Calculated properties

| formula | space group | system | theory | remark | result |
|---|---|---|---|---|---|
| Ti | P63/mmc, No. 194 | Ta substituting for Ti at the unstable stacking fault for 1/3[-12-10] slip on (10-10) | r2SCAN | not checked against measurements; this method probably overstates the magnetism | E_seg at the site nearest the fault plane, negative for binding -0.190 eV |
| zircon-type HfSiO4 | - | gadolinium substitutional on hafnium (Gd_Hf), dopant-favourable growth limit, (Δμ_Gd, Δμ_Hf) = (-8.08, -9.21) eV with respect to the elements | r²SCAN with HSE06 band edges + a polaron self-interaction correction | the guest's 4f shell is frozen; not checked against measurements | formation energy at the VBM for charge state 0 2.38 eV |
| surface decomposition of AlClF* to AlF* + Cl* on the Al termination of Ni2Al3(10-11) | - | - | r²SCAN+rVV10//rev-vdW-DF2 | this method puts whole depositions too far uphill | energy change of the surface reaction, each species adsorbed on its own -0.41 eV |
| HfO2 | Pca21 | Si on Hf's site next to Si on Hf's site, charge -2, C1 symmetry, atom: the defect's Si with the shorter distance to its nearest O, with 3 O, 1 Si and 1 Hf as neighbours | r2SCAN | - | Einstein frequency along the stiffest axis (all other atoms fixed) 696 1/cm; ν̃_E (intermediate-stiffness axis, all other atoms fixed) 585 1/cm; Einstein-oscillator wavenumber ν̃_E for one atom vibrating along its axis of smallest force constant in an otherwise rigid lattice 419 1/cm |
| quartz (SiO2) | P3221, No. 154 | magnesium-lithium pair (Mg_Si–Li_i), charge 0, spin 1/2, about C1 symmetry, nucleus: Si with 4 O at 1.60 to 1.63 Å, 3.32 Å from the atom with the most spin | r²SCAN on HSE06 geometries | the isotropic part lacks core polarization | Fermi-contact hyperfine coupling a for silicon-29 1.40 MHz; b(²⁹Si) (A∥ = a + 2b) -0.41 MHz |
| the gas-phase reaction AlMe2(SiH3) → AlMe2 + SiH3 | - | - | a collision-limit estimate on ωB97M(2)//PBE0-D3(BJ) | not checked against measurements | upper bound on log10(k∞/s⁻¹) at 200 °C -15.1; upper bound on log10(k∞/s⁻¹) at 300 °C -9.4; upper bound on log10(k∞/s⁻¹) at 400 °C -5.5 |
| tetragonal GeO2 | - | nitrogen substitutional on oxygen (N_O), total magnetization (μB): 1 for q = +4, 0 for q = +3, metastable minimum for q = +3 | DD-r²SCAN | it has rearranged away from the named sites; the same atoms are lower as another defect; one charge is never the lowest (negative U) | mass-weighted lattice relaxation ΔQ between the +4 and +3 charge states 2.54 amu^½ Å; largest atom displacement on changing charge state, +4/+3 0.23 Å |
| Si-O scission of Si(C6H5)(OH)2-OSiH3 by HF2⁻ in water, modelling a low-k film or a silane-derived monolayer | - | 3 additional explicit water molecules, 1 M etchant, associative pathway, not the lowest path found | r²SCAN-D4/SMD//B3LYP-D4 | this method missed its lab check | Δ‡G at 25 °C (greatest increase from the reactants or any preceding local minimum) 45.3 kJ/mol |
| AlN | - | boron-hydrogen pair (B_Al–H_i), charge 0, spin 1/2, about Cs symmetry, nucleus: B with 3 N at 1.60 Å and 2 Al at 2.45 to 2.46 Å, part of the defect and with the most spin | HSE06 | this charge is never the stable one | boron-11 quadrupole coupling constant (QCC) -0.27 MHz; quadrupolar asymmetry parameter ηQ 0.27; Voronoi spin population of the atom 0.491 electrons; s-orbital spin population in the atom's PAW sphere 0.035 electrons; site-projected net spin of p character (PAW sphere) 0.261 electrons |
| vacancy-compensated Sc-doped Pca2₁ HfO2, Sc on 12.5% of cation sites and vacancies on 3.12% of O sites | - | epitaxially strained to the (001) plane of the polar phase at 0% biaxial strain, in its own lowest-energy orientation, single Hf28Sc4O62 SQS | HSE06 on r²SCAN+rVV10 geometries | not checked against measurements | HOMO energy relative to the polar Pca2_1 film, anion-aligned 0.00 eV; conduction band minimum relative to that of the polar Pca21 film (aligned at the anions) 0.00 eV |
| SiO2 on the (0001) and (000-1) surfaces of 4H-SiC | - | C atom (bonded to 1 H at 1.10 Å and 3 Si at 1.86 to 1.87 Å; bonded to the added H; 1.0 Å into the 4H-SiC from the interface at the Si face (0001) of 4H-SiC) at a Si vacancy with added 3 H (charge 0; spin moment 1 μB; 3.1 Å into the 4H-SiC from the interface at the Si face (0001) of 4H-SiC) in a stack | PBEsol ΔSCF on HSE06 geometries | atoms' shifts narrowly missed their lab check; one small model of the interface | initial-state contribution to the C 1s core-level shift relative to the same atom without the defect -0.25 eV; core-hole screening contribution to the C 1s shift with respect to the same atom in the absence of the defect 0.31 eV |
| (110) MgF2 | - | ligand transfer F* + SiCl3(CH3) → Cl* + SiFCl2(CH3), which hands Cl to a top Mg atom (originally bonded to 5 F), surface area of 1.58 nm² per cell | RPBE//r²SCAN+rVV10 | not checked against measurements; the ligand ends on another atom | ΔE_rxn from the most strongly bound state found to the separated products 0.15 eV |